According to DFT-r2SCAN, WMoGeSi (space group Pmm2) has a computed band gap of 0.00 eV. According to DFT-PBEsol, rock-salt CaSe (space group Fm-3m) (+0.75% uniaxial strain along [001]) has a volume of 25.4 Å³ per atom. According to WC, trigonal lanthanum yttriate (space group P3m1) has a computed smallest direct gap of 4.339 eV. According to DFT-PBEsol, tetragonal yttrium thiophosphate (space group I-4) has a lowest optical phonon at the zone centre (negative if imaginary) of 83.73 cm⁻¹, a mean electronic relative permittivity of 7.295, a long-wavelength refractive index (mean over directions) of 2.701 and a birefringence (extraordinary less ordinary index) of -0.223. According to WC, trigonal GaSrGeH (space group P3m1) has a volume of 18.8 Å³ per atom. At the rev-vdW-DF2 level, LaAgSb2 (space group P4/nmm) (at 8 GPa) shows a volume of 24.5 Å³ per atom. In experiments on MgAu (Pm-3m), a = 3.266 Å (CsCl type (B2)). At the DFT-PBEsol level, B2 MgAu (space group Pm-3m) shows a lattice constant a of 3.259 Å, a density of 10.62 g/cm³ and a mean distance to the nearest neighbour of 2.822 Å. At the DFT-PBEsol level, antifluorite dipotassium selenide (space group Fm-3m) shows a lowest optical phonon at the zone centre (negative if imaginary) of 122.0 cm⁻¹, a mean lattice thermal conductivity at 300 K of 2.872 W/(m K) and a mean lattice thermal conductivity at 300 K with a single isotope of each element of 2.905 W/(m K).